First-principles data

crystal; system; functional; remark; isotropic hyperfine coupling constant of ¹⁷⁷Hf [MHz]; axial part (A∥ − A_iso)/2 of the ¹⁷⁷Hf hyperfine tensor [MHz]
m-HfO2; Zr_Hf–Sn_Hf complex, charge -1, spin 1/2, about C1 symmetry, nucleus: Hf with 7 O at 2.06 to 2.23 Å, 4.0 Å from the atom with the most spin; r²SCAN on HSE06 geometries; "this charge is never the stable one; the isotropic part lacks core polarization"; 6.53; 0.75